According to r²SCAN+rVV10, the cesium sodium tin phosphide Cs3Na2SnP3 (space group Cmce) (T/K = 300) has a median mean free path of heat carriers of 27 nm, a median speed of heat-carrying phonons of 1.7 km s⁻¹ and a median heat-carrier lifetime of 13 ps.